Computed values

SCAN+rVV10 predicts that the $\mathrm{V_{Fr}}^{0}$ defect in Fr$_{2}$SiCl$_{6}$ (No. 225) (36-atom cell) has a net spin magnetization integrated over the cell of 0.997 Bohr magnetons and a maximum local spin moment of 0.040 Bohr magnetons.

r²SCAN+D3(BJ)-ATM gives the $\mathrm{Au_{Be}}$ defect in beryllium oxide (No. 136) (1 in 32) a net spin magnetization integrated over the cell of 1 Bohr magnetons and a maximum local spin moment of 0.452 Bohr magnetons.

rev-vdW-DF2 gives a neutral I-on-Te antisite (site 3 of 7) in As5Te7I (P1) (26-atom cell) (remark: doubtful: the moment doesn't fit the electron count, so bands are partly filled on this k-mesh) a net spin magnetization integrated over the cell of 0.543 Bohr magnetons and a maximum local spin moment of 0.087 Bohr magnetons.

LDA gives the $\mathrm{As_{Se}}$ defect (next to 4 Cd) in beryllium cadmium selenide (BeCd$_{4}$Se$_{5}$) (No. 82) (1 in 15) (remark: doubtful: the moment doesn't fit the electron count, so bands are partly filled on this k-mesh) a net spin magnetization integrated over the cell of 0.763 Bohr magnetons and a maximum local spin moment of 0.165 Bohr magnetons.

r2SCAN gives the $\mathrm{In_{Zr}}$ defect in NbZrNO$_{3}$ (No. 4) (1 in 4) a net spin magnetization integrated over the cell of 1 Bohr magnetons and a maximum local spin moment of 0.652 Bohr magnetons.

PBEsol+D3(BJ) gives the $\mathrm{Ga_{Ge}}$ defect (site 2 of 2) in SnGe$_{3}$O$_{8}$ (No. 5) (1 in 6) a net spin magnetization integrated over the cell of 1 Bohr magnetons and a maximum local spin moment of 0.160 Bohr magnetons.

r²SCAN+rVV10 gives Au substituting for Ge in beta-Ge3N4 (P63/m) (1 in 18) a net spin magnetization integrated over the cell of 1 Bohr magnetons and a maximum local spin moment of 0.314 Bohr magnetons.

LDA gives B substituting for Ge in rutile GeO2 (P42/mnm) (12.5% B) (remark: doubtful: the moment doesn't fit the electron count, so bands are partly filled on this k-mesh) a net spin magnetization integrated over the cell of 0.655 Bohr magnetons and a maximum local spin moment of 0.198 Bohr magnetons.